Simulation summary

InGaZnO₄ in a low-density amorphous state at 4.75 g/cm³, O atom (of a hydroxyl; neighbours Ga at 1.94 Å (which has 4 O), Zn at 2.07 Å (4 O), Zn at 2.44 Å (5 O); H at 0.990 Å; 0.99 Å from the defect) at interstitial H (charge -1; as a hydroxyl; nearest metals Ga at 2.4 Å, Ga at 2.5 Å, Zn at 2.5 Å, Zn at 3.2 Å and In at 3.4 Å)
functional: r2SCAN
remark: not checked against measurements; a learned potential made the glass; metals trap two of the electrons, and in HSE06 such forms are almost never as stable as charge +1; includes a lasting rearrangement of the glass; without the cell's charged background, about 0.2 eV higher per unit of positive charge; with the core hole its sign may differ
initial-state O 1s binding energy relative to the average for oxygen in the defect-free film: 1.11 eV
initial-state O 1s core-level binding energy shift relative to the same atom in the defect-free structure: 1.62 eV